DFT results

Q: What does r²SCAN+rVV10 give for CuZn2GaTe4 (space group #121)?
A: The density is 5.85 g/cm^3, the E_hull (compound itself excluded from the hull) is 5 meV per atom and the atomization energy per atom is 2.99 eV per atom.

Task: estimate the LDA result for F in dilute solid solution in Nb5C2 (space group #15).
Answer: C-site substitutional solution enthalpy of F -2.49 eV, heat of solution of fluorine on the carbon sublattice at the solubility limit 1.69 eV and misfit volume of substitutional fluorine on the carbon sublattice 0.9 Å3

Task: estimate the r²SCAN+rVV10 result for Sr5Nb4O15 (space group #164).
Answer: rigidity modulus 62 GPa and modulus of elasticity in tension 162 GPa

Q: What does HSE06, as a correction to r²SCAN+rVV10 give for the (110) surface of NaCoPO4 (space group Pnma) (remark: about 0.3 eV less on a face of like energy)?
A: The HSE06 ionisation potential (IP) is 7.81 eV and the EA (HSE06, most stable surface) is 2.88 eV.

Experiment gives TiTe2 (P-3m1) a formation enthalpy of -50.9 kcal/mol.
Q: What does vdW-DF-cx give for 1T-TiTe2 (space group P-3m1)?
A: The enthalpy of formation is -0.72 eV per atom.

Q: What does r2SCAN give for a neutral Vac_O center in yttrium monoxide (space group #166)?
A: The change in total cell magnetization due to one vacancy is 0.00 Bohr magnetons.

Q: What does r²SCAN+rVV10 give for antiperovskite Y3AlC?
A: The volume per atom is 23.2 Å3/atom.

Task: estimate the PBEsol result for the (001) facet of Nb3AlC (space group #63).
Answer: γ_surf 2.61 J/m²

Task: estimate the r2SCAN result for Ca4Ir8P7 (space group #11).
Answer: elongation ratio of the Wulff shape 1.01, degree of flatness of the equilibrium particle shape 1.07, fraction of the Wulff shape covered by the predominant {hkl} family 15 %, weighted surface energy of the Wulff shape 1.277 J/m², energy of formation of a 5 nm nanocrystal -0.835 eV per atom and sphericity of the equilibrium crystal shape 0.96

Task: estimate the HSE06 result for LiSr4B3N6 (space group Im-3m).
Answer: calculated Eg 3.21 eV

Task: estimate the r2SCAN result for a C_i center in Ni8Pd3As4 (space group #225).
Answer: binding energy (BE) of one additional C atom -2.71 eV, effective volume of one added carbon atom 12.1 Å3 and M_tot(host cell + one C atom) − M_tot(host cell) 0.00 Bohr magnetons

Task: estimate the r2SCAN result for TaMnB3 (space group Cmcm) (no spin).
Answer: enthalpy of formation -0.53 eV per atom

Q: What does RPBE give for the (100) facet of BiIn4Te3 (space group #139) (remark: relaxed again to a volume 9% larger than its try's)?
A: The E_ads of CO (RPBE) is -0.01 eV, the E_ads of COOH (RPBE) is 0.40 eV and the DFT-RPBE adsorption energy of CO relative to that of COOH is -0.42 eV.

Q: What does r2SCAN give for Mg3Ag6Ga (space group #99)?
A: The magnetic moment is 0.00 μB/atom.

Task: estimate the HSE06, as a correction to r²SCAN+U+rVV10 result for the (101) facet of NiTeO4 (space group #14) (atoms: as cut).
Answer: HSE06 ionisation potential (IP) 8.53 eV and EA (HSE06) 5.83 eV

Task: estimate the the study of adsorption in HSE06 (starting from r²SCAN's structures) result for the (010) facet of Mo3B (space group #63).
Answer: H adsorption energy (HSE06) -1.298 eV

Q: What does HSE06 give for SrGa2(SeO3)4 (space group P-1)?
A: The magnetic moment is 0.00 μB/atom.

Task: estimate the r2SCAN result for V6Mo5Ir (space group Immm) (remark: 60% if the elements aren't told apart).
Answer: fraction of the Wulff shape covered by the predominant {hkl} family 34 %

Q: What does the study of doping limits (r²SCAN, against HSE06's band edges) give for orthorhombic perovskite calcium titanate?
A: The CBM energy minus n-type Fermi-level pinning energy is -1.00 eV and the p-type Fermi level limit above Ev is 1.29 eV.

Q: What does r2SCAN give for Ca10AlTi8TaSi10O50 (space group #2)?
A: The magnetic moment is 0.00 μB/atom.

Q: What does r2SCAN give for the (10-11) surface of Ta2Cr3Si (space group P63/mmc) (no spin)?
A: The γ_surf is 3.44 J/m².

Task: estimate the r2SCAN result for the (131) surface of TmNiSi2 (space group Cmcm) (no spin).
Answer: γ_surf 1.47 J/m²

Task: estimate the HSE06 result for anti-Ruddlesden-Popper Ca4Sb2O.
Answer: calculated Eg 1.57 eV

Q: What does HSE06+D3 give for Pd8GeSe15O40 (space group P1)?
A: The calculated band gap in the presence of spin-orbit coupling is 2.71 eV, the density is 5.02 g/cm^3 and the E_hull (compound itself excluded from the hull) is 46 meV per atom.

Task: estimate the r2SCAN result for the (211) facet of potassium hexaboride (space group #221).
Answer: γ_surf 1.61 J/m²

Task: estimate the r²SCAN+rVV10 result for defect chalcopyrite zinc gallium telluride.
Answer: enthalpy of formation -0.45 eV per atom

Q: What does r²SCAN+rVV10 give for Dy3AsSe2 (space group #71)?
A: The K0 is 89 GPa.

Q: What does HSE06 give for lithium scandate (space group #166)?
A: The calculated smallest direct band-gap energy Eg,dir is 6.52 eV.

Task: estimate the r²SCAN+rVV10 result for YIn2Se4 (space group #166).
Answer: rigidity modulus 6 GPa and modulus of elasticity in tension 16 GPa

Q: What does HSE06, as a correction to r²SCAN+rVV10 give for the (100) facet of K6HgCl8 (space group #225)?
A: The HSE06 ionisation potential (IP) is 6.84 eV and the EA (HSE06) is 2.70 eV.

Q: What does r²SCAN+rVV10 give for Hg5SeS4 (space group #156)?
A: The density is 7.65 g/cm^3, the E_hull (compound itself excluded from the hull) is 45 meV per atom, the atomization energy per atom is 2.07 eV per atom and the density of states at the Fermi level is 0.01 per eV per atom.

Task: estimate the r²SCAN+rVV10 result for AuAsTe (space group #12).
Answer: magnetic moment 0.00 μB/atom